First-principles data

## Rb$_{2}$As$_{2}$Cl$_{3}$F$_{5}$ (P1)
DFT-PBEsol results
formation energy: -1.95 eV per atom

## SnPb3SeTe3 (R3m)
PET-OMAD-S (machine-learned potential) results
formation energy: -0.39 eV per atom

## TiZrPt$_{2}$S$_{4}$Se$_{4}$ (C2/m)
r2SCAN+D3(BJ) results
formation energy: -0.93 eV per atom

## Ti8Mo2NiPt (I4/mmm)
DFT-r2SCAN results
formation energy: -0.27 eV per atom

## AlZnPdTi (F-43m)
OFR2 results
formation energy: -0.51 eV per atom

## PbSi$_{3}$ (C2/m)
r2SCAN+SOC results
remark: doubtful: it includes the strain energy of another functional's geometry
formation energy: 0.28 eV per atom

## ordered Cd$_{1.5}$Zn$_{0.5}$Au (P4/mmm)
DFT-PBEsol results
formation energy: -0.11 eV per atom

## InK$_{4}$IBr$_{4}$ (I4/m)
WC results
remark: doubtful: it includes the strain energy of another functional's geometry
formation energy: -1.57 eV per atom

## BiCaS$_{2}$Br (C2/m)
PBEsol+D3(BJ) results
remark: doubtful: it includes the strain energy of another functional's geometry
formation energy: -1.42 eV per atom

## ordered Al$_{2}$Se$_{0.5}$S$_{2.5}$ (P1)
SOGGA results
formation energy: -0.94 eV per atom

## Hg$_{2}$CdSeTe$_{2}$ (P3m1)
DFT-PBEsol results
formation energy: -0.23 eV per atom

## InMg$_{2}$NaS$_{4}$ (I-42m)
PBEsol+SOC results
remark: doubtful: it includes the strain energy of another functional's geometry
formation energy: -1.12 eV per atom

## InNb$_{4}$C$_{2}$Se (P-6m2)
vdW-DF-cx results
remark: doubtful: it includes the strain energy of another functional's geometry
formation energy: -0.64 eV per atom

## InAl2GaN2Sb2 (Pm)
DFT-HSE06 results
formation energy: -0.23 eV per atom

## PtIrSr$_{2}$N$_{2}$ (Pmmm)
DFT-r2SCAN results
formation energy: -0.78 eV per atom

## Zn$_{2}$Cu$_{3}$Y (Cmmm)
DFT-HSE06 results
formation energy: -0.28 eV per atom

## MoZnSrBaO$_{6}$ (F-43m)
DFT-r2SCAN results
formation energy: -2.58 eV per atom

## SnPd$_{2}$Lu (Fm-3m)
r2SCAN+SOC results
formation energy: -0.90 eV per atom

## Cd$_{2}$Ir (Fm-3m)
DFT-HSE06 results
remark: doubtful: it includes the strain energy of another functional's geometry
formation energy: 0.29 eV per atom

## Zn$_{2}$AuNiSr (Cmcm)
r2SCAN+rVV10 results
formation energy: -0.33 eV per atom

## Pt$_{2}$SnS$_{6}$ (C2/m)
r2SCAN+D3(BJ) results
formation energy: -0.56 eV per atom

## cubic Laves phase Cr$_{2}$Ti
DFT-HSE06 results
formation energy: 0.62 eV per atom

## aluminium monoselenide (AlSe) (C2/m)
HSE06+D3(BJ) results
remark: doubtful: it includes the strain energy of another functional's geometry
formation energy: -0.72 eV per atom

## Nb$_{2}$Ca$_{3}$O$_{8}$ (R-3m)
DFT (LDA) results
remark: doubtful: it includes the strain energy of another functional's geometry
formation energy: -3.20 eV per atom

## ScZnCoGa (F-43m)
LAK results
formation energy: -0.14 eV per atom

## P$_{2}$S (P2$_{1}$/m)
PET-OMat-S+D3(BJ) (machine-learned potential) results
formation energy: -0.12 eV per atom
measured: P4S2 (phase not stated): formation enthalpy -104 kJ/mol (298 K)

## MoNbTaSi6 (P2, no. 3)
AM05 results
formation energy: -0.64 eV per atom

## Ni$_{2}$RuW (P4/mmm)
DFT (LDA) results
formation energy: -0.07 eV per atom

## GeTiS2Se2 (P3m1)
r2SCAN-L results
remark: doubtful: it includes the strain energy of another functional's geometry
formation energy: -0.77 eV per atom

## ordered InAs$_{0.75}$Sb$_{0.25}$ (Pmm2)
DFT-r2SCAN results
formation energy: -0.34 eV per atom

## Sn3TeSe8 (R-3m)
DFT (LDA) results
remark: doubtful: it includes the strain energy of another functional's geometry
formation energy: -0.24 eV per atom

## Cd$_{4}$SnSeTe$_{4}$ (R3m)
PET-OMAD-S+D3(BJ) (machine-learned potential) results
formation energy: -0.22 eV per atom